Computed values

formula, symmetry, system, functional, theoretical band gap [eV], observed
Ta2CGe, R-3m, -, DFT (PBE), 0.0, -
layered lithium niobite, -, +0.5% (11-20) biaxial strain, GW (G0W0 from PBE), 2.4, -
PtCoB2, I-4m2, "ε_biax = +1.5% in the (001) plane, all other strains zero", DFT-LDA, 0.0, -
monoclinic HfO2, P21/c, -3% biaxial strain in the (100) plane, revTPSS, 4.0, "unstrained HfO2 (monoclinic, P21/c): band gap 5.7 eV"
ordered Zr0.5Hf0.5S2, P-4m2, -, PW91, 0.8, -
cubic Cs3Sb, Fm-3m, -, DFT (PBE), 0.6, band gap 1.6 eV (DO3)
PbTiN2, P4/nmm, -, B3LYP, 1.4, -
Mg4Se3Te, Cm, -, DFT (PBEsol), 1.9, -
ordered Ge0.5Si2.5N4, I-4, +1.6% (001) biaxial strain, PBE+D3, 3.5, -
titania, Fd-3m, -, DFT (r2SCAN), 3.8, "TiO2 (anatase, I41/amd): band gap 3.2 eV (bulk)"
ordered Sn0.25Ge0.25Si0.5O2, P3, -, HSE06@PBE, 4.8, -
YScGaN3, P3m1, -, revPBE, 0.8, -
InGaNAs, R3m, -, WC, 0.0, -
CoNi2Cl6, -, 2D sheet, vdW-DF2, 0.7, -
Ti2RuCu, P4mm, -, DFT (PBEsol), 0.0, -
Hf5C3Si2, C2/m, under 3 GPa, DFT (r2SCAN), 0.0, -